Simulation summary

* VCo2Si3 (R3m), (11-20)-oriented surface, 7.5 Å thick film: DFT-HSE06 workfunction 4.81 eV
* Y6Al2C (Fm-3m), (111)-oriented surface, 22.1 Å thick film: DFT-PBEsol workfunction 3.59 eV
* TiSiGe (P2/c), (001) surface, 8.4 Å film: DFT (LDA) workfunction 4.55 eV
* SrLaAg2Ge2 (P-3m1), (11-20) surface, 4.5 Å film: DFT-r2SCAN workfunction 3.19 eV
* Mn2Co3Ge (P-3m1), (10-10) surface, 3.5 Å film: DFT-r2SCAN workfunction 4.28 eV
* AuAl (P6_3/mcm), (0001)-oriented surface, 4.8 Å thick film: r2SCAN+SOC workfunction 4.61 eV
* Pd2Au3Sn2 (C2/m), (010) surface, 7.0 Å film: DFT-r2SCAN workfunction 4.48 eV
* Pt3Cu7 (C2/m), (010) surface, 3.7 Å film: DFT-r2SCAN workfunction 4.93 eV